We ran HSE06 on monoclinic RbVCl6 (space group No. 12) (remark: doubtful) and found that its m_e* is 2.17 m_e. We ran PET-OMat-S (machine-learned potential) on a (1 1 0)-oriented surface of tetragonal V3Cr5 (space group No. 123) (8.1 Å film) and found that its E_surf is 3.00 J/m2. We ran PBEsol on a (11-20) surface slab of CoCuSn4 (about 9 Å thick ({110} on the underlying cubic axes)) and found that its E_vac − E_F is 4.33 eV. We ran vdW-DF-C09 on H substituting for O (3-fold site) in a sheet of PdSeO3 (palladium selenite) (1 in 18) (remark: doubtful) and found that its M_tot per cell is 0.333 μ_B and its max. atomic spin moment m_s is 0.095 μ_B. We ran PET-OMat-S (machine-learned potential) on a (0 0 1)-oriented surface of orthorhombic Fe6Pt5Ni (space group No. 71) (5.6 Å film) and found that its E_surf is 2.12 J/m2. When a (100) film of Sr2Ni3 (about 8 Å thick) is calculated with HSE06 (remark: doubtful: the cells may be in different spin or electronic states, so their differences needn't come from the stated change), the E_vac − E_F is 2.71 eV. We ran SevenNet-l3i5 (machine-learned potential) on a neutral Sn-on-Se antisite defect (site 1 of 3) in monoclinic Sc6SnSe5 (space group No. 12) (36-atom cell, from the pure elements) and found that its E_form is 2.15 eV. When monoclinic Zn3SiGe2P6 (space group No. 5) is calculated with MACE-MPA-0 (machine-learned potential), the bulk modulus B is 76 GPa. We ran LDA on Hf2IrSi2 (space group P4/mbm) and found that its electronic density of states near the Fermi level (within about 0.2 eV) is 0.420 states/eV per atom. We ran MACE-MPA-0+D3(BJ) (machine-learned potential) on monoclinic ordered Sb2S1.5Te1.5 (space group No. 10) and found that its formation enthalpy is -0.22 eV/atom. We ran PBEsol on monoclinic Au2HgSiSTe2Se (space group No. 8) and found that its density ρ is 7.822 g/cm³, its ⟨d_NN⟩ is 2.395 Å, its unit-cell edge length a is 8.888 Å, its b-axis lattice constant is 8.502 Å, its unit-cell edge length c is 7.069 Å and its ∠(a, c) of the conventional cell is 128.2 degrees. We ran PBEsol on a (0 1 0)-oriented surface of monoclinic Ba2Ir2BGe2 (space group No. 12) (4.3 Å film) and found that its E_vac − E_F is 3.54 eV. We ran PBEsol on orthorhombic CrSbSe3 (chromium antimony triselenide) (space group No. 62) and found that its max. atomic spin moment m_s is 2.860 μ_B. We ran r2SCAN on Si substituting for Ti (site 1 of 2) in gamma-trititanium pentoxide (1 in 12) and found that its unit-cell edge length a is 10.07 Å, its b-axis lattice constant is 4.968 Å, its unit-cell edge length c is 7.145 Å, its average of the 6 shortest interatomic distances from the doping site is 1.810 Å and its relative change in volume per atom is -2.361 %. We ran WC on the (101) surface of Mg4HfAg5 (space group P4/mmm) (6.3 Å film) (remark: doubtful: it includes the strain energy of another functional's geometry) and found that its E_surf is 1.44 J/m2. We ran HISS+SOC on rhombohedral CaUO4 (calcium uranate) (space group No. 166) and found that its theoretical VBM–CBM gap is 4.38 eV. We ran LDA on Cl substituting for C (site 4 of 4) in trigonal ordered Ta1.75Nb0.25C (space group No. 156) (1 in 16) (remark: doubtful: it includes the strain energy of another functional's geometry) and found that its substitution energy E_sub is 3.69 eV. When orthorhombic LaMn2SiN (space group No. 63) is calculated with PBEsol (remark: not the ground state), the electronic density of states near the Fermi level (within about 0.4 eV) is 0.740 states/eV per atom, the spin polarization ratio near the Fermi energy is -14.48 % and the max. atomic spin moment m_s is 1.161 μ_B. When Ge substituting for Si in orthorhombic Ba3SiO (space group No. 74) (1 in 6) is calculated with r2SCAN, the unit-cell edge length a is 7.564 Å, the b-axis lattice constant is 10.78 Å, the unit-cell edge length c is 7.576 Å, the average of the 5 shortest interatomic distances from the doping site is 3.418 Å and the relative change in volume per atom is 0.073 %. We ran HSE06 on monoclinic FeMo3B4 (space group No. 6) and found that its net magnetic moment μ is 0.47 μB per atom. When tetragonal MgLa2Si2 (space group No. 127) is calculated with BEEF-vdW, the electronic density of states near the Fermi level (within about 0.4 eV) is 0.430 states/eV per atom. When monoclinic Li5CuO4 (space group No. 12) is calculated with PBEsol, the lowest zone-center optical phonon frequency (negative if imaginary) is 244.2 cm^-1. We ran PBEsol on Ga substituting for Ge in monoclinic Cu2GeSSe2 (space group No. 8) (1 in 5) and found that its substitution energy E_sub is -0.94 eV. We ran r2SCAN on a two-dimensional structure of monoclinic Ta2WMo2S10 (space group No. 8) (1 layer) and found that its theoretical VBM–CBM gap is 0.00 eV.